{"formula": "F at the asymmetric 61.9° grain boundary (1 -5 5)/(-7 -1 1) (Σ17) in fluorite CoSi2", "case": "lowest-energy solute arrangement identified, 3.96 per nm²", "xc": "RPBE", "remark": "not checked against measurements; the solute changed the boundary's structure; a lower structure may exist", "segregation energy from its most stable site in bulk CoSi2 (negative if bound) (mean per solute atom) [eV]": -1.85}